We ran r2SCAN on a Mo atom occupying a Fe lattice site (next to 8 Fe) in D03 triiron silicide (1/24 substitution) and found that its electronic density of states near the Fermi level (within about 0.4 eV) is 0.741 states/eV per atom, its spin polarisation near the Fermi level is -30.90 %, its net μ_spin per cell is 47.01 μ_B and its maximum local spin moment is 2.681 μ_B. When a neutral interstitial O atom in Ca3Ga4Al2 (C2/m) (simulation box of 27 atoms) is calculated with HISS, the electronic density of states near the Fermi level (within about 0.4 eV) is 0.214 states/eV per atom. We ran r2SCAN on Ba3TiAl2O9 (P-3m1) (remark: doubtful: the average over energy may be far from the value at the Fermi level itself, and can even change the other way) and found that its electronic density of states near the Fermi level (within about 0.4 eV) is 0.711 states/eV per atom. When a neutral Co monovacancy (next to 4 Al and 4 Ti) in Ti2Co3Al (P4/mmm) (simulation box of 24 atoms) is calculated with PBEsol, the electronic density of states near the Fermi level (within about 0.4 eV) is 0.860 states/eV per atom, the spin polarisation near the Fermi level is 13.11 %, the net μ_spin per cell is 4.333 μ_B and the maximum local spin moment is 0.801 μ_B. When a Sb atom occupying a Fe lattice site in Heusler FeCo2Ga (1/8 substitution) is calculated with r2SCAN, the electronic density of states near the Fermi level (within about 0.4 eV) is 0.384 states/eV per atom, the spin polarisation near the Fermi level is -1.22 %, the net μ_spin per cell is 37.58 μ_B and the maximum local spin moment is 2.950 μ_B. When Y3PSbAs (C2/m) is calculated with r2SCAN+D3(BJ), the electronic density of states near the Fermi level (within about 0.4 eV) is 0.117 states/eV per atom. We ran HSE12s on RhPtCu2 (P4/mmm) and found that its electronic density of states near the Fermi level (within about 0.4 eV) is 0.797 states/eV per atom. When a Ge atom occupying an Al lattice site in CoPt2Al (I4/mmm) (1/8 substitution) is calculated with r2SCAN, the electronic density of states near the Fermi level (within about 0.4 eV) is 0.282 states/eV per atom, the spin polarisation near the Fermi level is -18.67 %, the net μ_spin per cell is 17.5 μ_B and the maximum local spin moment is 2.025 μ_B. We ran LDA on a neutral Sc vacancy in Sc3PtZn3Si2 (P31m) (27-atom cell) and found that its electronic density of states near the Fermi level (within about 0.4 eV) is 0.457 states/eV per atom. When TaGe2 (P3212) is calculated with AM05, the electronic density of states near the Fermi level (within about 0.4 eV) is 0.323 states/eV per atom. When a neutral S vacancy in Sc2InS4 (I41/amd) (28-atom cell) is calculated with PBEsol, the electronic density of states near the Fermi level (within about 0.4 eV) is 0.377 states/eV per atom. When a neutral Sn self-interstitial in AgSnBi (F-43m) (simulation box of 24 atoms) is calculated with SCAN, the electronic density of states near the Fermi level (within about 0.4 eV) is 0.353 states/eV per atom.